{"formula": "BaIr", "sg": "R-3m", "case": "neutral Ba vacancy, 28-atom cell", "xc": "PBEsol", "spin polarization near the Fermi level [%]": 5.71, "largest single-site spin moment (m_max) [Bohr magnetons]": 0.124}
{"formula": "Ba1 Mo2 O6", "sg": "P-31m, no. 162", "xc": "r2SCAN", "spin polarization near the Fermi level [%]": 95.35, "largest single-site spin moment (m_max) [Bohr magnetons]": 0.998}
{"formula": "Ni3In", "sg": "P63/mmc", "case": "Ag substituting for Ni, 5.56% Ag", "xc": "r2SCAN", "remark": "doubtful", "spin polarization near the Fermi level [%]": -36.38, "cell spin magnetic moment [Bohr magnetons]": 3.682}
{"formula": "Eu1 Ga4", "sg": "I4/mmm, no. 139", "xc": "r2SCAN", "spin polarization near the Fermi level [%]": 61.69, "largest single-site spin moment (m_max) [Bohr magnetons]": 6.904}
{"formula": "Mo1 Te8 Ti2 Zr1", "sg": "P2/m, no. 10", "case": "ultrathin sheet, 1 layer", "xc": "r²SCAN+rVV10", "remark": "not the ground state; doubtful", "spin polarization near the Fermi level [%]": 36.57}
{"formula": "Au3 Mn1(0001) slab", "sg": "P6_3/mmc, no. 194", "case": "11.7 Å film", "xc": "r2SCAN", "remark": "not the ground state; doubtful", "spin polarization near the Fermi level [%]": -28.93}
{"formula": "Al2 Mn2 V3", "sg": "R-3m, no. 166", "case": "neutral Mn_Al, 28-atom cell", "xc": "MGGAC", "remark": "doubtful: the cells may be in different spin or electronic states, so their differences needn't come from the stated change", "spin polarization near the Fermi level [%]": 17.62, "cell spin magnetic moment [Bohr magnetons]": 15.87}
{"formula": "Co2ZnSi", "sg": "Fm-3m", "case": "Sb substituting for Si, 1 in 8", "xc": "PBEsol", "spin polarization near the Fermi level [%]": 9.61, "largest single-site spin moment (m_max) [Bohr magnetons]": 0.209}
{"formula": "Al3 Mn1 Ni2", "case": "thin film exposing the (110) face, about 8 Å thick, with Zn for the outermost Al", "xc": "PBEsol", "remark": "doubtful", "spin polarization near the Fermi level [%]": -13.72}
{"formula": "SrCuO2", "sg": "Cmcm", "case": "Mn substituting for Cu, 1 in 8", "xc": "HSE06", "remark": "doubtful", "spin polarization near the Fermi level [%]": -30.04, "cell spin magnetic moment [Bohr magnetons]": 7.2}
{"formula": "Ga12 Gd4 Pd1", "sg": "Im-3m, no. 229", "case": "Si_Ga (9-fold site), 1 in 24", "xc": "BEEF-vdW", "remark": "doubtful", "spin polarization near the Fermi level [%]": -41.38, "cell spin magnetic moment [Bohr magnetons]": 55.14}
{"formula": "Cu8 Fe1(100) slab", "sg": "I4/mmm, no. 139", "case": "7.6 Å film", "xc": "EV93", "remark": "not the ground state; doubtful", "spin polarization near the Fermi level [%]": -40.38}
{"formula": "Co5 Mo1 Ti6", "sg": "C2/m, no. 12", "case": "Ir_Co (site 2 of 3), 1 in 15", "xc": "MS1", "spin polarization near the Fermi level [%]": 50.55, "largest single-site spin moment (m_max) [Bohr magnetons]": 1.354}
{"formula": "Ca1 Ge2 Mn1 Pd1(100) slab", "sg": "I-4m2, no. 119", "case": "4.1 Å film", "xc": "PBEsol", "remark": "doubtful", "spin polarization near the Fermi level [%]": 4.38}
{"formula": "Cr1 Ga2 Sb2(010) slab", "sg": "Ibam, no. 72", "case": "5.8 Å film", "xc": "LDA", "remark": "doubtful", "spin polarization near the Fermi level [%]": 54.64}
{"formula": "Cu2 Mg1 O4", "sg": "Imma, no. 74", "case": "N_O (next to 2 Cu and 2 Mg), 12.5% N", "xc": "PBEsol", "spin polarization near the Fermi level [%]": -8.29}
{"formula": "Fe4 Hf5 Pd1(101) slab", "sg": "P4/mmm, no. 123", "case": "9.1 Å film", "xc": "HSE12s", "remark": "doubtful", "spin polarization near the Fermi level [%]": 6.19}
{"formula": "Co2 Ge1 Zn1", "sg": "P4/mmm, no. 123", "case": "Ni_Co, 1 in 16", "xc": "BEEF-vdW", "spin polarization near the Fermi level [%]": 10.66, "cell spin magnetic moment [Bohr magnetons]": 3.554, "largest single-site spin moment (m_max) [Bohr magnetons]": 0.352}
{"formula": "Co1 In1 Ir1 Sc1(110) slab", "sg": "F-43m, no. 216", "case": "4.4 Å film", "xc": "PBEsol", "spin polarization near the Fermi level [%]": -48.62, "largest single-site spin moment (m_max) [Bohr magnetons]": 0.765}
{"formula": "Bi1 Se2 Ti1(11-20) slab", "sg": "P-6m2, no. 187", "case": "3.5 Å film", "xc": "HSE06", "remark": "doubtful", "spin polarization near the Fermi level [%]": 55.59}
{"formula": "Eu1 P1 Pd1(11-20) slab", "sg": "P6_3/mmc, no. 194", "case": "6.2 Å film", "xc": "PBEsol", "spin polarization near the Fermi level [%]": 62.85, "largest single-site spin moment (m_max) [Bohr magnetons]": 6.675}
{"formula": "Ag3 Cu1 Ga8 V2 Zr2", "sg": "Fmm2, no. 42", "xc": "r²SCAN+D3(BJ)-ATM", "spin polarization near the Fermi level [%]": 9.33, "largest single-site spin moment (m_max) [Bohr magnetons]": 1.894}
{"formula": "Heusler MnCo2Si", "case": "Sc_Co, 1 in 16", "xc": "OFR2", "remark": "doubtful: the average over energy may be far from the value at the Fermi level itself, and can even change the other way", "spin polarization near the Fermi level [%]": 75.12}
{"formula": "cubic Laves phase TiCo2", "case": "Pb_Co, 1 in 16", "xc": "r2SCAN", "spin polarization near the Fermi level [%]": -30.98, "cell spin magnetic moment [Bohr magnetons]": 14.01, "largest single-site spin moment (m_max) [Bohr magnetons]": 1.548}